First-principles data

| compound | space group | case | theory | isotropic ¹³C hyperfine coupling a [MHz] | axial ¹³C hyperfine coupling b (A∥ = a + 2b) [MHz] | net spin on the atom (in its Voronoi cell) [electrons] | net s spin on the atom (in its PAW sphere) [electrons] | net p spin on the atom (in its PAW sphere) [electrons] |
|---|---|---|---|---|---|---|---|---|
| cubic diamond (C) | - | boron–magnesium complex (BC–MgC), charge 0, spin 1/2, about Cs symmetry, nucleus: C with 4 C at 1.48 to 1.55 Å, 1.48 Å from the atom with the most spin | HSE06 hybrid DFT | -17.3 | 1.43 | -0.001 | -0.003 | -0.007 |
| 4H-SiC | P63mc, #186 | fluorine replacing carbon complexed with vanadium replacing silicon, 4H polytype, charge 0, spin 1, on the hexagonal site of Si and the quasi-cubic site of C, about Cs symmetry, nucleus: C with 3 Si at 1.85 to 1.87 Å and 1 V at 2.01 Å, 2.01 Å from the atom with the most spin, mean of 2 alike | HSE06 hybrid DFT | -14.5 | 0.43 | -0.016 | -0.005 | -0.026 |